DFT results

When Fe4Ge3Si (3-1-21) (R3) is calculated with DFT (r2SCAN), the surface energy is 1.31 J/m2.